Simulation summary

## HfC (Fm3̄m), V_Hf–B complex
PBEsol on rescaled r²SCAN geometries results
remark: not checked against measurements; the lone vacancy reconstructs, with host C displaced off the lattice sites
log₁₀(N_vac/N_host) for a trapped B fraction of 0.5 at T = 100 °C: -70.1
log₁₀(N_vac/N_host) for a trapped B fraction of 0.5 at T = 400 °C: -38.7
log₁₀(N_vac/N_host) for a trapped B fraction of 0.5 at T = 800 °C: -24.2